First-principles data

RbAu2AsS4 (I222), (010) surface, 11.8 Å film; vdW-DF-C09; computed Eg 1.80 eV
AlGa2Mg3, (010) thin film, t_film ≈ 7 Å, surface ∥ parent {001}_tet, Cd replacing the outermost Mg; HSE12+SOC; computed Eg 0.00 eV
AuTa4(010) surface (#69), film thickness 9.0 Å; r²SCAN; computed Eg 0.00 eV
Hg4MgSTe4(100) surface (#119), film thickness 4.5 Å; r²SCAN; computed Eg 1.09 eV
Y2CN2O2(11-20) surface (#164), film thickness 7.4 Å; HSE12; computed Eg 4.46 eV
Ni2PtTi2, (100) thin film, approximately 10 Å thick, indexed in the ordered unit cell, with Co on the outermost Ni sites; HSE06; computed Eg 0.00 eV
Y4CSn2(100) surface (#139), film thickness 7.1 Å; HSE06; computed Eg 0.00 eV
PdLa2Ge2(010) surface (#12), film thickness 8.8 Å; vdW-DF3-opt1; computed Eg 0.00 eV
HgAg2GeS2Se2 (#1); PBEsol (remark: doubtful: the gap is so narrow that the bands may be crossed or inverted); computed Eg 0.06 eV
Al2ZnCu3(001) surface (#74), film thickness 6.3 Å; HSE06; computed Eg 0.00 eV
Ga5PtRh4(110) surface (#123), film thickness 4.1 Å; r2SCAN+SOC; computed Eg 0.00 eV
TlMoOI4 (#5), 2D sheet, number of layers: 3; TASK (remark: not the ground state); computed Eg 0.55 eV
RbTlO (C2/m), (110) surface, 10.6 Å film; HSE06; computed Eg 2.13 eV
In3TlSc4Se8 (#166); evGW@r2SCAN; computed Eg 0.71 eV
SnAuPt4(001) surface (#11), film thickness 20.8 Å; HSE06; computed Eg 0.00 eV
Al2CuPd2Y3Mg(110) surface (#38), film thickness 5.7 Å; HSEsol; computed Eg 0.00 eV
Mo3WC4 (#31); HISS; computed Eg 0.00 eV
Hg2SeTe (#115); HSE06; computed Eg 0.00 eV
MgHg2Se3 (Imm2); HSE06; computed Eg 0.93 eV
Al4Ag4CaSr (#74); HSE06; computed Eg 0.00 eV
GaNiV(11-20) surface (#187), film thickness 10.1 Å; HSE06; computed Eg 0.00 eV
NiCo3Ir4Zr4Hf4 (#215); HSE12s (remark: not the ground state); computed Eg 0.00 eV
InLaOSe2(100) surface (#129), film thickness 8.2 Å; HSEsol; computed Eg 2.30 eV
In5Ti2Zr(100) surface (#139), film thickness 10.6 Å; HSEsol; computed Eg 0.00 eV
SrPd2In (R-3m); mBEEF; computed Eg 0.00 eV
Co4PtNi3 (R3m), (11-20) surface, 5.1 Å film; PBEsol; computed Eg 0.00 eV
AuK2Cs3As2, (11-20) thin film, approximately 9 Å thick, indexed in the ordered unit cell, with In on the outermost Au sites; HISS+SOC (remark: doubtful: the gap is so narrow that the bands may be crossed or inverted); computed Eg 0.11 eV
TaHfTe (#129); r2SCAN-L; computed Eg 0.00 eV
BaPdP (P63/mmc), (11-20) surface, 6.2 Å film; HISS+SOC; computed Eg 0.00 eV
Mn2AlGaGe2 (Imma); PBEsol+DMFT; computed Eg 0.00 eV
K4IBrCl2F4 (#38); GW (G0W0 from HSE06); computed Eg 5.91 eV
TaAsSe (#71); AM05; computed Eg 0.00 eV